First-principles data

Task: estimate the r2SCAN meta-GGA result for a substitutional Ga dopant next to a substitutional Au dopant in silicon (total spin moment of 2 μB in the 0 charge state and 1 μB in the -1 charge state) (remark: the spin is unsure; such values missed their lab check).
Answer: emission FWHM at 0 K for electron capture in charge state 0 0.06 eV and spectral width of the emission at T = 0 K (h⁺ capture, initial q = -1) 0.10 eV

Q: What does HSE06 hybrid DFT give for As at the O position in alpha-aluminum oxide (R-3c) (total spin moment of 1 μB in the 0 charge state and 0 μB in the -1 charge state) (remark: such values missed their lab check)?
A: The emission FWHM at 0 K for electron capture in charge state 0 is 0.72 eV and the spectral width of the emission at T = 0 K (h⁺ capture, initial q = -1) is 0.70 eV.

Task: estimate the HISS result for an O vacancy next to C at the O position in beta-gallium(III) oxide (C2/m) (O sites: CN = 3 to Ga, d<sub>avg</sub> = 1.91 Å, and CN = 4 to Ga, d<sub>avg</sub> = 2.01 Å, M = 0 μB (q = 0), 1 μB (q = -1)) (remark: one charge is never the lowest (negative U); one vibration describes it poorly; the host also self-traps holes; such values missed their lab check).
Answer: spectral width of the emission at T = 0 K (h⁺ capture, initial q = -1) 0.48 eV

Task: estimate the r2SCAN meta-GGA result for Ir at the Al position in aluminum nitride (total spin moment of 2 μB in the 0 charge state and 3 μB in the -1 charge state) (remark: such values missed their lab check).
Answer: emission FWHM at 0 K for electron capture in charge state 0 0.44 eV and spectral width of the emission at T = 0 K (h⁺ capture, initial q = -1) 0.43 eV

Q: What does DD-r2SCAN give for Tc on Ti's site in tetragonal SrTiO3 (I4/mcm) (net spin 2 μB at charge +1 and 3 μB at charge 0) (remark: depends on the cell's size; may include a distortion of the host itself; such values missed their lab check)?
A: The emission FWHM at 0 K for electron capture in charge state +1 is 0.56 eV.

Task: estimate the HSE06 hybrid DFT result for a substitutional Au dopant in cubic diamond (carbon) (total spin moment of 2 μB in the +1 charge state and 3 μB in the 0 charge state) (remark: the spin is unsure; such values missed their lab check).
Answer: emission FWHM at 0 K for electron capture in charge state +1 0.17 eV and spectral width of the emission at T = 0 K (h⁺ capture, initial q = 0) 0.18 eV

Task: estimate the DD-r2SCAN result for Pt at the Sn position in rutile tin dioxide (total spin moment of 1 μB in the +1 charge state and 0 μB in the 0 charge state) (remark: such values missed their lab check).
Answer: emission FWHM at 0 K for electron capture in charge state +1 0.53 eV

Task: estimate the HSE06 hybrid DFT result for Re on Zn's site in wurtzite ZnO (P63mc) (net spin 1 μB at charge +4 and 2 μB at charge +3) (remark: an unsure charge correction; such values missed their lab check).
Answer: emission FWHM at 0 K for electron capture in charge state +4 0.46 eV

Q: What does DD-r2SCAN give for Rh at the In position in indium phosphide (total spin moment of 0 μB in the +2 charge state and 1 μB in the +1 charge state) (remark: such values missed their lab check)?
A: The emission FWHM at 0 K for electron capture in charge state +2 is 0.14 eV.

Task: estimate the DD-r2SCAN result for Mn at the Zr position in m-zirconium dioxide (total spin moment of 3 μB in the 0 charge state and 4 μB in the -1 charge state) (remark: such values missed their lab check).
Answer: emission FWHM at 0 K for electron capture in charge state 0 0.64 eV

Q: What does HSE06 hybrid DFT give for Ti at the Si position next to C at the Si position in beta-silicon nitride (P6<sub>3</sub>/m) (spin magnetic moments of 1 and 0 μB in charge states -1 and -2, respectively, metastable in charge state -1) (remark: the spin is unsure; a lower electronic state was found; such values missed their lab check)?
A: The emission FWHM at 0 K for electron capture in charge state -1 is 0.60 eV and the spectral width of the emission at T = 0 K (h⁺ capture, initial q = -2) is 0.70 eV.

Q: What does HISS give for Al at the Ge position in α-quartz germania (total spin moment of 1 μB in the 0 charge state and 0 μB in the -1 charge state) (remark: such values missed their lab check)?
A: The emission FWHM at 0 K for electron capture in charge state 0 is 0.65 eV.